Calculated properties

Se for Si in plane 1 (site 1, with 4 Si as neighbours) at a contact of amorphous Ti0.50Si0.50 on Si, sample 20 by r²SCAN (VASP, relaxed) -> segregation energy from the bulk -0.977 eV, shift of the electron barrier -0.354 eV, volume added by the dopant 1.81 Å³
a Σ13(510) grain boundary in Mo with S in hole 1 and O in hole 2 by PET-MAD (a learned potential) -> segregation energy per defect -2.61 eV, boundary energy -1.62 J/m², excess volume 0.688 Å
O* on strained V(110) (ε = -2%) by PET-MAD (a learned potential) -> O adsorption energy at 1/4 ML -6.42 eV, O adsorption energy from 1/4 to 1/2 ML -5.56 eV, O adsorption energy from 1/2 to 1 ML -4.50 eV, upright O vibration at 1/4 ML 543 cm⁻¹
Ge hopping along Si¹⁺-Ge(for Si²⁺)-O at a Si(110)/SiO2 interface, model D (entry 71: Si-Si 2.49 Å, Si-O-Si 163°) at +2.0% strain by PET-MAD (a learned potential) -> formation energy relative to the atom in crystalline Si 2.79 eV, energy change in the hop -0.476 eV
P for Ge in the film (site 3, with 1 Ti and 3 Ge as neighbours) at a contact of amorphous Ti0.50(Si,Ge)0.50 on Si0.5Ge0.5, sample 11 by a tunnelling model on r²SCAN (VASP, relaxed) -> log10 of the contact resistivity in Ω cm² -8.80
O₂ on clean Au(111) under +3% strain by the mean of r²SCAN and BEEF-vdW -> O2 dissociation barrier 1.1 eV, O2 dissociative adsorption energy -0.456 eV, work function before O2 arrives 5.30 eV
Si hopping along Si³⁺-Si³⁺-O at a Si(110)/SiO2 interface, model H (entry 10: Si-Si 2.32 Å, Si-O-Si 122°) at +4.0% strain by PET-MAD (a learned potential) -> formation energy relative to the atom in crystalline Si 3.38 eV, energy change in the hop 0.041 eV
Se for Si in the film (site 37, with 6 Ti and 1 Si as neighbours) at a contact of amorphous Ti0.50(Si,Ge)0.50 on Si0.5Ge0.5, wide sample 9 by r²SCAN (VASP, relaxed) -> segregation energy from the bulk -2.78 eV, shift of the electron barrier -0.000283 eV, volume added by the dopant 4.99 Å³
a Σ17(334) grain boundary in Mo with S in hole 1 and S in hole 3 by r2SCAN meta-GGA -> segregation energy per defect -2.45 eV, boundary energy -0.669 J/m², excess volume 0.981 Å, specific resistance 1.334 fΩ m²
Si migration along the O–Sn–O path (Sn replacing Si⁴⁺) at the Si(110)/SiO₂ interface (model D, around site 18, Si–O–Si angles of 130° and 127°) by HSE06 hybrid DFT -> formation energy relative to the atom in crystalline Si 2.06 eV, energy change in the hop 0.276 eV
3-fold supercell of the Σ3(111) copper grain boundary with carbon in interstice 3 and the host atoms at the spacious site and the tight site removed by r²SCAN (our DFT code, relaxing) -> segregation energy per defect -0.276 eV, boundary energy 1.47 J/m², excess volume 1.20 Å, specific resistance 0.4868 fΩ m²
O₂ with 3/4 ML coadsorbed oxygen on a Co(0001)-supported Os monolayer at +7% strain by BEEF-vdW (Quantum ESPRESSO) (remark: may be unconverged) -> work function before O2 arrives 6.40 eV
oxygen on a monolayer of Tc on Pt on Pd(111) by the mean of r²SCAN and BEEF-vdW -> O adsorption energy at 1/4 ML -3.83 eV, O adsorption energy from 1/4 to 1/2 ML -3.39 eV, O adsorption energy from 1/2 to 1 ML -3.03 eV, change in work function at 1/4 ML -0.04 eV, upright O vibration at 1/4 ML 469 cm⁻¹, energy of swapping the top two layers under oxygen 0.92 eV/atom
a Σ5 twist (100) grain boundary in Cu with S in hole 1 and S for its roomy atom by PET-MAD (a learned potential) -> segregation energy per defect -0.438 eV, boundary energy 0.381 J/m², excess volume 1.26 Å
Na migrating along Al-O-Si⁴⁺ (Al substituting for Si⁴⁺) in amorphous SiO₂ (model B, across 2, Si-O-Si bond angle 117°) by HSE06 hybrid DFT -> formation energy relative to the atom in crystalline Si -7.38 eV, energy change in the hop 0.184 eV
insertion of Ge(OH)₂ into the H₃Sn–NH₂ bond by OrbMol (a learned potential, on PBE0 structures) -> binding energy of the complex 80.50 kJ/mol, insertion barrier 13.07 kJ/mol, reaction energy -91.30 kJ/mol
CH₂O-loss channel of H(H₃C)₂Si–OCH₂F by MP2 (Psi4) -> barrier 1.522 eV, reaction energy 0.008 eV
O/Hf/Rh/Hf(0001) by PET-MAD (a learned potential) -> O adsorption energy at 1/4 ML -7.52 eV, O adsorption energy from 1/4 to 1/2 ML -7.09 eV, O adsorption energy from 1/2 to 1 ML -6.79 eV, upright O vibration at 1/4 ML 442 cm⁻¹
Σ17(334) molybdenum grain boundary by LDA (VASP, on a learned potential's structure) -> boundary energy 2.02 J/m²
O₂ on Os(0001) precovered with 1/2 ML O under -4% strain by PET-MAD (a learned potential) -> O2 dissociation barrier 0.00 eV, O2 dissociative adsorption energy -4.87 eV
Ga_Si at the a-Ti₀.₅₀Si₀.₅₀/Si contact (plane 3, site 1, 4 Si neighbours, sample 2) by a tunnelling model on r²SCAN (VASP, relaxed) -> log10 of the contact resistivity in Ω cm² -8.90
a Σ13(510) grain boundary in Cu, second form, with its roomy atom taken out and its tight atom taken out by r2SCAN meta-GGA -> segregation energy per defect -1.07 eV, boundary energy 1.16 J/m², excess volume 0.273 Å, specific resistance 0.1426 fΩ m²
P-doped Ir Σ17(223) grain boundary (spacious substitutional site) by PET-MAD (a learned potential) -> segregation energy per defect -0.569 eV, boundary energy 0.886 J/m², excess volume 0.745 Å
Σ9(114) boundary in molybdenum with carbon in interstices 1 and 2 and the host atoms at the spacious and tightly packed sites replaced by carbon and sulfur respectively by PET-MAD (a learned potential) -> segregation energy per defect -0.817 eV, excess volume 1.78 Å
a Σ5(210) grain boundary in Co with S in hole 1 by r²SCAN (our DFT code, mesh ang: 32) -> segregation energy per defect -1.97 eV, boundary energy -0.813 J/m²
S-doped Ir Σ19(331) grain boundary (interstitial site 1) by LDA (CP2K, on a learned potential's structure) -> specific resistance 0.8878 fΩ m²
O* on +1%-strained Re_ML/Ru/Re(0001) by the mean of r²SCAN and BEEF-vdW -> O adsorption energy at 1/4 ML -3.62 eV, O adsorption energy from 1/4 to 1/2 ML -3.50 eV, O adsorption energy from 1/2 to 1 ML -3.20 eV, change in work function at 1/4 ML 0.05 eV, energy of swapping the top two layers under oxygen 0.091 eV/atom
substitutional P on Si site 1 of plane 5, with 4 Si nearest neighbors, in wide sample 1 of an amorphous Ti₀.₅₀Si₀.₅₀ contact to Si by PET-MAD (a learned potential, unrelaxed) -> segregation energy from the bulk -0.0546 eV
As_Si at the a-Ti₀.₅₀Si₀.₅₀/Si contact (plane 4, site 2, 4 Si neighbours, sample 11) by a tunnelling model on HSE06 with spin–orbit coupling -> log10 of the contact resistivity in Ω cm² -9.41
In for Ge in plane 4 (site 5, with 3 Ge and 1 Si as neighbours) at a contact of amorphous Ti0.50(Si,Ge)0.50 on Si0.5Ge0.5, wide sample 6 by r²SCAN (VASP, relaxed, spin orbit: False) -> segregation energy from the bulk -0.228 eV, shift of the electron barrier 0.278 eV, volume added by the dopant -0.657 Å³
O* on -2%-strained Re_ML/Ir/Re(0001) by r²SCAN (our DFT code) (remark: may be unconverged) -> change in work function at 1/4 ML -0.15 eV
B in a film-side void at the a-Co₀.₅₀Si₀.₅₀/Si interface (sample 4, site 1, neighbors: 2 Co) by a tunnelling model on HSE06 with spin–orbit coupling -> log10 of the contact resistivity in Ω cm² -8.98